Crystal  Symmetry  Theory  Result
Ti11ScCuO24  P-1  r2SCAN+U  bulk modulus B0 185 GPa
AlK2BrCl4  Pbcm  HSE  calculated minimum vertical gap between the valence and conduction bands 4.87 eV